amorphous SiO$_2$ with 4.1 OH/nm², tetrakis(ethylmethylamido)hafnium adsorbed on a full inhibitor layer of bis(dimethylamino)dimethylsilane (bound by SiMe2(NMe2)2 + H* → SiC4H12N* + C2H7N; 2.1 per nm²), A = 1.45 nm², P = 10 Pa / transition-state theory on ωB97M-V//r2SCAN+rVV10 (remark: not checked against measurements; one patch of a glass that a learned potential made; the slab has a lower form; with estimated vibrations) / log10 of the equilibrium fractional coverage by the intact molecule at 250 °C, ignoring reactions -8.9
a-Si$_3$N$_4$ with an areal density of 4.3 per nm² for NH$_2$ and 4.3 per nm² for NH, MoO2Cl2 adsorbed on a full inhibitor layer of pivalic acid (bound by tBuCOOH + NH2* → C5H9O2* + NH3; 3.4 per nm²), less one molecule per cell,, A = 1.16 nm², P = 10 Pa / transition-state theory on r2SCAN+rVV10 (remark: not checked against measurements; one patch of a glass that a learned potential made; the slab has a lower form; with estimated vibrations) / log10 of the equilibrium fractional coverage by the intact molecule at 400 °C, ignoring reactions -7.2
bare W(110), MoCl5 adsorbed on a full inhibitor layer of dichlorodimethylsilane (bound by SiMe2Cl2 → SiC2H6* + 2 Cl*; 2.0 per nm²), 1.48 nm² cell, gas at 10 Pa / transition-state theory on rev-vdW-DF2//r2SCAN+rVV10 (remark: not checked against measurements; the inhibitors move aside, over an unknown barrier; with estimated vibrations) / log10 of the equilibrium fractional coverage by the intact molecule at 400 °C, ignoring reactions 0.0
clean Ru(0001), RuO4 adsorbed on a full inhibitor layer of hexafluoroacetylacetone (enol) (bound by Hhfac → C5HO2F6* + ½ H2; 2.5 per nm²), less one molecule per cell,, A = 1.57 nm², P = 10 Pa / transition-state theory on r2SCAN+rVV10 (remark: not checked against measurements; with estimated vibrations) / log10 of the equilibrium fractional coverage by the intact molecule at 250 °C, ignoring reactions 0.0